Compound, Symmetry, Theory, Formation energy [eV per atom], measured
Pd5CoSi2Ge, #38, PET-OMat-S (machine-learned potential), -0.55, -
NaCl-type indium(III) phosphide, -, SevenNet-l3i5 (machine-learned potential), 0.00, InP (F-43m): formation enthalpy -88.7 kJ/mol (298 K)